Computed values

Within vdW-DF-C09, RhLaGe<sub>3</sub> [I4mm, tetragonal] is found to have a D(E) averaged from about 0.2 eV below to about 0.2 eV above E<sub>F</sub> of 0.314 states/eV per atom.
Within LDA, the (11-20) surface of β-NaS [P63/mmc] (4.5 Å film) (remark: doubtful: it includes the strain energy of another functional's geometry) is found to have a surface energy γ of 0.45 J m-2.